Computed values

gas-phase reaction InCl2(hmds) → InCl2 + hmds, hmds: bis(trimethylsilyl)amido by r2SCAN-D4//PBE0-D3(BJ) (remark: not checked against measurements) → bond dissociation enthalpy at 298 K 295.8 kJ/mol
gas-phase reaction WFCl5 → WCl5 + F by PBE0-D3(BJ) (remark: spin-orbit coupling is treated only roughly) → bond dissociation enthalpy at 298 K 359.2 kJ/mol, reaction entropy at 298 K and 1 bar 147 J/(mol K)
the gas-phase reaction PbBr3 → PbBr2 + Br by ωB97M-V//PBE0-D3(BJ) → bond dissociation enthalpy at 298 K 71.5 kJ/mol, Gibbs energy of reaction at 298 K and 1 bar 35 kJ/mol, Gibbs energy of reaction at 500 K and 1 bar 9 kJ/mol, Gibbs energy of reaction at 700 K and 1 bar -18 kJ/mol
the gas-phase reaction SiH3(NiPr2) → SiH3 + NiPr2 by PBE0-D3(BJ) (remark: not checked against measurements) → bond dissociation enthalpy at 298 K 347.4 kJ/mol, reaction entropy at 298 K and 1 bar 173 J/(mol K)
the gas-phase reaction Mo(C4H6)(CO)4 → Mo(C4H6)(CO)3 + CO, C4H6: butadiene by CCSD(T)//PBE0-D3(BJ) → bond dissociation enthalpy at 298 K 127.4 kJ/mol
gas-phase reaction WF5(NEtMe) → WF5 + NEtMe by CCSD(T)//PBE0-D3(BJ) (remark: not checked against measurements) → bond dissociation enthalpy at 298 K 317.7 kJ/mol
gas-phase reaction Ga(dmap) → Ga + dmap, dmap: 1-dimethylamino-2-propoxo by ωB97M-V//PBE0-D3(BJ) (remark: not checked against measurements) → bond dissociation enthalpy at 298 K 427.4 kJ/mol, Gibbs energy of reaction at 298 K and 1 bar 386 kJ/mol, Gibbs energy of reaction at 500 K and 1 bar 357 kJ/mol, Gibbs energy of reaction at 700 K and 1 bar 328 kJ/mol
gas-phase reaction GaEt3(NH2Me) → GaEt3 + MeNH2 by PBE0-D3(BJ) (remark: this method missed its lab check) → bond dissociation enthalpy at 298 K 79.0 kJ/mol, reaction entropy at 298 K and 1 bar 164 J/(mol K)
gas-phase reaction Fe(allyl)2 → Fe(allyl) + allyl by r2SCAN-D4//PBE0-D3(BJ) (remark: not checked against measurements; a ground state's spin is unsure) → bond dissociation enthalpy at 298 K 344.3 kJ/mol
gas-phase reaction GaCl2(iPr-amd) → GaCl2 + iPr-amd, iPr-amd: N,N'-diisopropylacetamidinato by PBE0-D3(BJ) (remark: not checked against measurements) → bond dissociation enthalpy at 298 K 402.2 kJ/mol, reaction entropy at 298 K and 1 bar 201 J/(mol K)
gas-phase reaction InMe2 → InMe + Me by ωB97M(2)//PBE0-D3(BJ) (remark: not checked against measurements) → bond dissociation enthalpy at 298 K 111.3 kJ/mol
gas-phase reaction SnMe3Cl → SnMe2Cl + Me by ωB97M-V//PBE0-D3(BJ) in PySCF → bond dissociation enthalpy at 298 K 290.6 kJ/mol